crystal & symmetry & system & method & remark & result & lab value \\
\hline
In4PAsSb2 & P3m1 & - & PET-MAD-S 1.6 (machine-learned potential) & - & compression modulus 50 GPa & - \\
CuSnO2 & P4mm, no. 99 & +4.5% uniaxial strain along [001] & PBE+D3(BJ) & doubtful & total energy per atom referenced to zero strain -0.212 meV per atom & - \\
Rb4SnS4 & P-43m & - & PET-MAD-S 1.6 (machine-learned potential) & - & lowest Γ-point phonon frequency excluding acoustic modes (imaginary reported as negative) 50.21 cm^-1 & - \\
Mn6PtAl2 & P-62m, no. 189 & at 10 GPa & PBEsol & doubtful & unit cell dimension a 6.826 Å; lattice parameter c 2.521 Å; theoretical density 9.449 g/cm³; ⟨d_NN⟩ 2.391 Å; shortest center-to-vertex distance in the Pt coordination polyhedron 2.432 Å; maximum first-shell Pt–neighbour separation r_max 2.521 Å & - \\
Ti3Ag & Pm-3m, no. 221 & - & PBEsol & - & density of states within about 0.2 eV of the Fermi energy 1.786 states/eV per atom; shear modulus (VRH average) 19.80 GPa; VRH Young's modulus 56.45 GPa; elastic stiffness c11 157.4 GPa; elastic stiffness c12 110.2 GPa; elastic stiffness c44 17.59 GPa & - \\
Hf2SC MAX phase & - & - & PBEsol & - & mean atomic volume 14.6 Å³ per atom & - \\
YScAlN3 & P3m1, no. 156 & - & PBE & - & formation energy -1.46 eV per atom & - \\
MgCaO2 & R-3m, no. 166 & +2% biaxial strain in the (11-20) plane, other dimensions held & PBE & - & conduction-band effective mass 0.35 m_0 & - \\
YGaAl2N4 & C2/m, no. 12 & +1% uniaxial strain along [100], other dimensions held & LAK & doubtful: it relaxed to a cell whose proportions differ from the given one's by over 8% & conduction-band effective mass 0.27 m_0 & - \\
MgMn2Se3 & Cmcm & +1.5% biaxial strain in the (001) plane & PBEsol & - & calculated direct band gap 0.827 eV & - \\
Cs2Pb2Cl3Br3 & Pmmm & - & PBEsol & - & conduction-band effective mass 0.20 m_0 & - \\
TlI & Cmcm, no. 63 & - & GW (G0W0@PBE) & - & calculated band gap E_g 3.02 eV & band gap = 2.79 eV \\
NbCrCN & P3m1, no. 156 & on the lattice of NbMoCN & PBEsol & doubtful & density of states within about 0.2 eV of the Fermi energy 0.525 states/eV per atom; mean carrier speed at the Fermi energy 2.237 10⁵ m/s & - \\
ordered CuAl0.5Ga0.5O2 & Imm2, no. 44 & - & PBEsol & - & mean atomic volume 10.4 Å³ per atom & - \\
BiAsSTe2 & R3m, no. 160 & - & PET-MAD-S 1.6 (machine-learned potential) & doubtful: it includes the strain energy of another functional's geometry & formation energy -0.08 eV per atom & - \\
ordered Hf0.5Ti0.5VO4 & P2, no. 3 & +1.6% biaxial strain in the (001) plane & PW91 & - & density of states within about 0.4 eV of the Fermi energy 0.363 states/eV per atom; DOS spin polarization near E_F 99.20 %; maximum site-projected spin moment 1.067 Bohr magnetons & - \\